Computed values

Q: What does PBEsol give for MnCd₂Bi₃S₆ [C2/m] (remark: not the ground state)?
A: The formation energy is -0.32 eV/atom.